Calculated properties

compound & system & functional & remark & result \\
\hline
CH$_3$N on Si-terminated NiSi$_2$(111) & - & rev-vdW-DF2 & - & Bader charge on the adsorbate (net) -1.26 e; ΔΦ upon adsorption (1 adsorbate per 1.15 nm²) -0.32 eV; harmonic ν$_{max}$ of the adsorbate 2989 cm⁻¹ \\
Ta(NMe2)5 adsorbed on TiN(111), with a full layer of O in the places of the next N & molecular adsorbate, areal density 0.68 nm⁻² & r2SCAN+rVV10 & partly dissociated, with a bond stretched by over 18%; an idealized termination; a bond of the surface opens & Bader charge on the adsorbate (net, positive for electron loss) 0.33 e; work function change upon adsorption -2.60 eV \\
Zr(NEtMe)4 adsorbed on Si(100)-(2×1), with one Cl on each dimer atom & molecular adsorbate, areal density 0.42 nm⁻² & r2SCAN+rVV10 & the gap nearly closes, so it's sensitive to the cell and method & Bader charge on the adsorbate (net, positive for electron loss) 0.04 e; adsorption-induced vacuum level shift -0.04 eV \\
atomic H adsorbed on Ru(0001) precovered with 7.9 H per nm² & 1.02 nm² cell & rev-vdW-DF2 & - & Bader charge on the adsorbate (net) -0.23 e; adsorption-induced work function change 0.00 eV; harmonic ν$_{max}$ of the adsorbate 1109 cm⁻¹ \\
NO adsorbed on the α-quartz SiO$_2$ (0001) surface (9.7 geminal silanols nm⁻²) & molecular adsorbate, areal density 0.70 nm⁻² & r2SCAN+rVV10 & - & Bader charge on the adsorbate (net, positive for electron loss) 0.00 e; adsorption-induced vacuum level shift -0.04 eV; adsorbate spin magnetic moment from Hirshfeld partitioning (absolute value) 0.97 Bohr magnetons \\
Mo(PF2) adsorbed on Mo(110) & - & rev-vdW-DF2 & some starts fell apart, so it may be short-lived & Bader charge on the adsorbate (net) -0.59 e; ΔΦ upon adsorption (1 adsorbate per 1.12 nm²) 0.13 eV; harmonic ν$_{max}$ of the adsorbate 667 cm⁻¹ \\
CHCHC adsorbed on Rh(111) precovered with 3.0 I per nm² & 1.01 nm² cell & rev-vdW-DF2 & - & Bader charge on the adsorbate (net) -0.50 e; adsorption-induced work function change -0.21 eV; harmonic ν$_{max}$ of the adsorbate 3009 cm⁻¹ \\
Mo(NH3)I adsorbed on Mo/N-terminated β-Mo2N(001) & - & rev-vdW-DF2 & - & Bader charge on the adsorbate (net) -0.05 e; ΔΦ upon adsorption (1 adsorbate per 1.08 nm²) -0.77 eV; harmonic ν$_{max}$ of the adsorbate 3440 cm⁻¹ \\
SiH3 adsorbed on Si-terminated CoSi2(111) precovered with 6.3 CH2CHCH2 per nm² & 1.12 nm² cell & rev-vdW-DF2 & the surface itself rearranges; the layer rearranges into a higher form than its reference, and a lower one may exist; the search may have missed a lower arrangement of the layer & Bader charge on the adsorbate (net) -0.02 e; adsorption-induced work function change 0.17 eV; harmonic ν$_{max}$ of the adsorbate 2244 cm⁻¹ \\
Ti(NMe2)4 adsorbed on bare Ti(0001) & molecular adsorbate, areal density 0.84 nm⁻² & r2SCAN+rVV10 & the slab's magnetism is unchecked; the slab's magnetism is probably much exaggerated; at best metastable, as a reacted form is lower in r2SCAN+rVV10; some Bader basins are ill defined & Bader charge on the adsorbate (net, positive for electron loss) -0.97 e \\
graphene-adsorbed WCl$_5$ (free-standing sheet, no substrate) & molecular adsorbate, areal density 0.77 nm⁻² & r2SCAN+rVV10 & - & Bader charge on the adsorbate (net, positive for electron loss) -0.21 e; work function change upon adsorption 0.77 eV; adsorbate spin magnetic moment from Hirshfeld partitioning (absolute value) 1.19 Bohr magnetons \\
BF$_3$ on chlorinated m-HfO$_2$($\bar{1}$11) with 2.3 on-top and 6.9 bridge-bonded Cl per nm² & molecular adsorbate, areal density 0.76 nm⁻² & r2SCAN+rVV10 & - & Bader charge on the adsorbate (net, positive for electron loss) -0.04 e; adsorption-induced vacuum level shift 0.10 eV \\
Si-terminated MoSi$_2$(10$\bar{1}$1) slab (hexagonal bulk structure) with CH$_3$N adsorbed & - & rev-vdW-DF2 & - & Bader charge on the adsorbate (net) -1.38 e; ΔΦ upon adsorption (1 adsorbate per 1.07 nm²) -0.41 eV; harmonic ν$_{max}$ of the adsorbate 3009 cm⁻¹ \\
cyclo[CH(SiCl2)CHCHCHCH] adsorbed on Si-terminated C49-TiSi2(021) (axes a < c < b) & - & rev-vdW-DF2 & - & Bader charge on the adsorbate (net) -1.28 e; ΔΦ upon adsorption (1 adsorbate per 1.36 nm²) -0.04 eV; harmonic ν$_{max}$ of the adsorbate 3111 cm⁻¹ \\
Me-amd adsorbed on Al/Sc-terminated Al3Sc(111) & Me-amd: N,N'-dimethylacetamidinate & rev-vdW-DF2 & - & Bader charge on the adsorbate (net) -2.24 e; ΔΦ upon adsorption (1 adsorbate per 1.16 nm²) -0.54 eV; harmonic ν$_{max}$ of the adsorbate 2996 cm⁻¹ \\
cyclo[CH(SiH$_2$)CHCHCHCH] adsorbate on IrSi(011) with Si termination (axes b < a < c) & - & rev-vdW-DF2 & - & Bader charge on the adsorbate (net) -0.67 e; ΔΦ upon adsorption (1 adsorbate per 1.57 nm²) -0.48 eV; harmonic ν$_{max}$ of the adsorbate 3105 cm⁻¹ \\
Al(CH$_3$)$_2$Cl on Al-terminated theta-phase CuAl$_2$(001) with a preadsorbed copper density of 21.9 × 10¹⁴ atoms/cm² & A = 1.46 nm² & rev-vdW-DF2 & the surface itself rearranges; the layer rearranges into a lower form than its reference; an adsorbed state may be short-lived; it may split as it lands; the layer has a lower arrangement that the search missed; the layer is metastable & Bader charge on the adsorbate (net) 0.12 e; adsorption-induced work function change -0.19 eV; harmonic ν$_{max}$ of the adsorbate 3017 cm⁻¹ \\
C5Me5H adsorbed on hydroxylated α-Al2O3(0001), with 15.3 bridging OH per nm² & molecular adsorbate, areal density 0.73 nm⁻² & r2SCAN+rVV10 & - & Bader charge on the adsorbate (net, positive for electron loss) 0.01 e; adsorption-induced vacuum level shift 0.05 eV \\
CH$_2$CC adsorbate on PtSi(011) with Si termination, indexed with axes b < a < c & - & rev-vdW-DF2 & - & Bader charge on the adsorbate (net) -1.29 e; ΔΦ upon adsorption (1 adsorbate per 1.58 nm²) -0.12 eV; harmonic ν$_{max}$ of the adsorbate 2998 cm⁻¹ \\
AlMe2Cl adsorbed on amorphous InGaZnO4 with 6.9 OH per nm² & molecular adsorbate, areal density 0.86 nm⁻² & r2SCAN+rVV10 & one small patch, and a learned potential made the glass; the surface is metastable, as it has a lower form; a bond of the surface opens & Bader charge on the adsorbate (net, positive for electron loss) 0.12 e; adsorption-induced vacuum level shift 0.46 eV \\
Zr(NMe2)4 adsorbed on hydroxylated bixbyite Y2O3(111), with 3.1 bridging OH per nm² & molecular adsorbate, areal density 0.52 nm⁻² & r2SCAN+rVV10 & - & Bader charge on the adsorbate (net, positive for electron loss) -0.13 e; adsorption-induced vacuum level shift 0.43 eV \\
CHC* on O-precovered Ir(111), 3.9 O nm⁻² & A = 1.03 nm² & rev-vdW-DF2 & - & Bader charge on the adsorbate (net) -0.40 e; adsorption-induced work function change -0.35 eV; harmonic ν$_{max}$ of the adsorbate 3146 cm⁻¹ \\
aniline adsorbed on bare β-Si3N4(0001) & molecular adsorbate, areal density 0.67 nm⁻² & r2SCAN+rVV10 & the surface is metastable, as it has a lower form & Bader charge on the adsorbate (net, positive for electron loss) -0.65 e; adsorption-induced vacuum level shift -1.13 eV \\
CCHCHCHCC on Al-terminated Al$_3$Ti(110) & - & rev-vdW-DF2 & - & Bader charge on the adsorbate (net) -4.70 e; ΔΦ upon adsorption (1 adsorbate per 1.4 nm²) -0.14 eV; harmonic ν$_{max}$ of the adsorbate 3026 cm⁻¹ \\